Simulation summary

Within DFT-PBE, LiPt2Bi3 in P-4m2 is found to have an average volume per atom of 24.9 A^3/atom.
Within DFT-HSE06, Ba2B3S6Br in R32 is found to have an average volume per atom of 28.9 A^3/atom.